Calculated properties

transition-state theory on HSE06-D3(BJ)//r2SCAN+rVV10 run on methylated amorphous SiO2 (a model of SiOCH), with 2.8 Si-CH3 and 1.4 OH per nm², carrying the product of O-H* + Ru(C6H6)(chd) → O-Ru(C6H6)(chd·H)*, reaction Ru(C6H6)(chd·H)* + H2 → RuH(C6H6)(chd·H)* + H* (with that H on an atom that held the fragment), 1.45 nm² cell, gas at 10 Pa (remark: not checked against measurements; a by-product's leaving isn't counted; a lower path may exist; a product has no bond to the surface, and might desorb; one patch of a glass that a learned potential made; other bonds change too; the product can fall back, so it assumes a further step that takes 1 s; the slab may have a lower form; with estimated vibrations) finished: lg(r_net / s⁻¹) per site, competing pathways excluded, T = 150 °C = -12.2, lg(r_net / s⁻¹) per site, competing pathways excluded, T = 250 °C = -9.3, lg(r_net / s⁻¹) per site, competing pathways excluded, T = 350 °C = -7.4, lg(r_net / s⁻¹) per site, competing pathways excluded, T = 450 °C = -7.3
transition-state theory on HSE06-D3(BJ)//r2SCAN+rVV10 run on a-Si3N4 surface bearing 4.3 NH2 groups and 4.3 NH groups per nm², reaction [C6H3N3]H* + RuO4 → [C6H3N3]ORuO2(OH)* at a full inhibitor layer of benzotriazole (bound by benzotriazole + NH2* → C6H4N3* + NH3; 3.4 per nm²), less one molecule per cell,, 1.16 nm² cell, gas at 10 Pa (remark: not checked against measurements; its edge-sharing tetrahedra may be unusually reactive; one patch of a glass that a learned potential made; the slab has a lower form; with estimated vibrations) finished: lg(r_net / s⁻¹) per site, competing pathways excluded, T = 150 °C = -3.6, lg(r_net / s⁻¹) per site, competing pathways excluded, T = 250 °C = -2.8, lg(r_net / s⁻¹) per site, competing pathways excluded, T = 350 °C = -2.2